Computed values

- pristine (0001) face of the α polymorph of Al2O3, ordered monolayer of the phosphonic acid C11H23O3P (R-PO(OH)2 → RPO3H* + H*, R = undec-10-enyl, H* on a surface anion), packing density 2.56 molecules/nm², 1 per supercell: BEEF-vdW on rev-vdW-DF2 geometries (remark: this kind of calculation missed its lab check; such changes were mostly too negative; protons moved, so the layer isn't quite the equation's product; includes a rearrangement of the surface) work function change upon coating (vacuum level shift, no band bending) -0.20 eV
- (-111) face of bare monoclinic HfO2, ordered monolayer of the thiol C11H22S (R-SH → RS* + H*, R = undec-10-enyl, H* on a surface anion), packing density 2.29 molecules/nm², 1 per supercell: r2SCAN+rVV10 on rev-vdW-DF2 geometries (remark: this kind of calculation missed its lab check; such changes were mostly too negative) work function change upon coating (vacuum level shift, no band bending) -0.71 eV
- Cu(111) (clean surface), ordered monolayer of the thiol C12H26S (R-SH → RS* + ½ H2, R = dodecyl), packing density 4.55 molecules/nm², 1 per supercell: r2SCAN+rVV10 on rev-vdW-DF2 geometries (remark: this kind of calculation missed its lab check; without the metal adatoms that real thiolates bind; such changes were mostly too negative) work-function modification Δϕ due to the coating -1.12 eV
- adsorbate-free anatase TiO2(101), ordered monolayer of the amine C12H27N (R-NH2 → RNH2*, R = dodecyl), packing density 2.58 molecules/nm², 1 per supercell: r2SCAN+rVV10 on rev-vdW-DF2 geometries (remark: this kind of calculation missed its lab check; such changes were mostly too negative) work function change upon coating (vacuum level shift, no band bending) -1.86 eV
- bare Mo(110), ordered monolayer of the amine C10H6F17N (R-NH2 → RNH2*, R = 1H,1H,2H,2H-perfluorodecyl), 2.86 molecules per nm², 1 per cell: BEEF-vdW on rev-vdW-DF2 geometries (remark: this kind of calculation missed its lab check; such changes were mostly too negative) work-function modification Δϕ due to the coating -1.09 eV
- clean TiN(100), ordered monolayer of the phosphonic acid C12H11O3P (R-PO(OH)2 → RPO3H* + ½ H2, R = biphenyl-4-yl), packing density 4.48 molecules/nm², 2 per supercell: BEEF-vdW on rev-vdW-DF2 geometries (remark: this kind of calculation missed its lab check; such changes were mostly too negative) work-function modification Δϕ due to the coating 0.13 eV